DFT results

1. calcium metatantalate (CaTa2O6) (space group P4/mmm): MN15 calculated energy gap 5.29 eV; vs experiment: CaTa2O6 (phase not stated): band gap 4.0 eV
2. GeSi4C5 (space group P3m1): GFN1-xTB (tight binding) calculated energy gap 2.35 eV
3. Hf3ZrRu4 (space group Pmmm): DFT-PBEsol calculated energy gap 0.00 eV
4. Ba3SrNb2O9 (space group P-3m1): DD-r2SCANH calculated energy gap 5.23 eV